Q: What does HSE06 give for rhombohedral YSc<sub>2</sub>S (space group R-3m, rhombohedral)?
A: The lowest optical phonon frequency at Γ (imaginary shown as negative) is 82.27 1/cm.

Q: What does PBEsol give for orthorhombic Be<sub>4</sub>CdS<sub>3</sub>Te<sub>2</sub> (space group Imm2, orthorhombic)?
A: The cell volume per atom is 19.1 Å³/atom.

Q: What does r2SCAN give for orthorhombic GaV<sub>3</sub>C (space group Cmcm, orthorhombic)?
A: The longest C–neighbour distance in the first coordination sphere is 2.026 Å.

Task: estimate the r2SCAN result for trigonal Mo<sub>3</sub>W<sub>2</sub>Nb<sub>4</sub> (space group P-3m1, trigonal).
Answer: cell volume per atom 16.7 Å³/atom

Q: What does r²SCAN+rVV10 give for rhombohedral Ga<sub>2</sub>STe<sub>2</sub> (space group R-3m, rhombohedral) (constrained to the Sb<sub>2</sub>STe<sub>2</sub> lattice)?
A: The density of states within about 0.2 eV of the Fermi energy is 0.428 states/eV per atom.

Task: estimate the rVV10 result for ZrV2C2 (space group Immm).
Answer: heat of formation -0.62 eV atom⁻¹

Task: estimate the WC result for SrMnCl4 (space group P2/m) (spins parallel).
Answer: magnetic moment per atom 0.83 μB per atom

Task: estimate the WC result for rhombohedral PZO (PbZrO<sub>3</sub>) (space group R-3c, rhombohedral).
Answer: calculated minimum direct band gap 2.675 eV

Q: What does r2SCAN give for tetragonal mercury sulfide (HgS) (space group P4<sub>2</sub>/mnm, tetragonal)?
A: The heat of formation is -0.16 eV atom⁻¹.
When HgS (phase not stated) is measured, the formation enthalpy is -58.2 kJ/mol, or -0.302 eV/atom (298 K).

Task: estimate the PBEsol result for tetragonal In<sub>6</sub>CoLa (space group P4/mmm, tetragonal).
Answer: C33 99.95 GPa, C44 33.04 GPa, Poisson's ratio (Voigt–Reuss–Hill average) 0.298, longitudinal acoustic velocity (polycrystalline average) 3.775 km/s, polycrystalline transverse sound velocity 2.024 km/s and θ<sub>D</sub> from the mean sound velocity 234.8 K

Task: estimate the r2SCAN result for cubic YbKBr<sub>3</sub> (space group Pm-3m, cubic) (+0.75% isotropic strain within the (111) plane) (remark: 4f levels left out).
Answer: calculated minimum direct band gap 4.890 eV

Q: What does PBEsol give for RbAsCl4 (space group C2)?
A: The G<sub>H</sub> is 1.73 GPa, the modulus of elasticity (Hill average) is 4.85 GPa, the Poisson's ratio (Voigt–Reuss–Hill average) is 0.402, the longitudinal acoustic velocity (polycrystalline average) is 2.006 km/s and the polycrystalline transverse sound velocity is 0.812 km/s.